AlOF (aluminum fluoride oxide) [Pmn2_1, no. 31]; HSE; calculated E_g: 6.47 eV
Ti6HCl12 [R-3, no. 148]; r2SCAN+rVV10; D_calc: 3.19 g/cm³; energy above the lowest-energy combination of other phases: 18 meV per atom; energy of cohesion: 4.29 eV/atom
LiIO4 (lithium metaperiodate) [P2/c, no. 13]; r²SCAN; calculated lowest direct bandgap: 2.18 eV
Zr5SiSb3 [P6_3/mcm, no. 193]; r2SCAN+rVV10; D_calc: 7.54 g/cm³; energy above the lowest-energy combination of other phases: -27 meV per atom; energy of cohesion: 5.72 eV/atom; density of states at the Fermi energy: 0.41 per eV per atom
SrLaNi4Pd6 [P6/mmm, no. 191]; a learned potential, which relaxed it where DFT didn't; MLIP equilibrium volume V_0: 16.65 Å³ per atom; MLFF formation energy at the MLFF-optimized geometry: -0.347 eV/atom; ΔE_hull from MLFF-only structural relaxation: 106 meV per atom
BaZnGe [P63/mmc]; r²SCAN; D_calc: 5.52 g/cm³; energy above the lowest-energy combination of other phases: -51 meV per atom; energy of cohesion: 3.05 eV/atom; density of states at the Fermi energy: 0.18 per eV per atom
LiFe(SO4)F2 [P-1, no. 2]; r2SCAN+U; calculated lowest direct bandgap: 2.70 eV
BiI3 (bismuth(III) iodide) [P6_3/mcm, no. 193]; HSE; calculated E_g: 3.27 eV [measured: BiI3 (R-3): band gap = 1.7 eV]
Cs2Pt3Te2O12 [P-1, no. 2]; HSE; calculated E_g: 2.88 eV
Ba4SnS5 [I4, no. 79]; r2SCAN+rVV10; net spin moment: 0.00 μB per atom
Lu2SCl4 [P-1, no. 2]; GGA-PBE; net spin moment: 0.00 μB per atom
K2TiIrO6 [Fm-3m, no. 225]; r²SCAN; enthalpy of formation: -1.93 eV/atom